Calculated properties

Compound; Space group; System; Method; Calculated band gap [eV]
W4Cr5; I4/mmm, No. 139; (110)-oriented surface, 12.6 Å thin film; hybrid DFT (HSE06); 0.0